{"formula": "methylated a-SiO2 (SiOCH model) with 2.8 Si-CH3 and 1.4 OH per nm²", "case": "reaction O-H* + MoO2Cl2 → O-MoO2Cl* + HCl at a full inhibitor layer of acetylacetone (enol) (bound by Hacac + OH* → C5H7O2* + H2O; 0.7 per nm²), in-plane cell area 1.45 nm²", "xc": "r2SCAN+rVV10", "remark": "one patch of a glass that a learned potential made; the slab may have a lower form", "H–Cl distance of the forming or breaking bond in the activated complex [Å]": 1.40, "Mo–O distance of the forming or breaking bond in the activated complex [Å]": 2.03, "O–H distance of the forming or breaking bond in the activated complex [Å]": 1.48, "Mo–Cl distance of the forming or breaking bond in the activated complex [Å]": 2.67}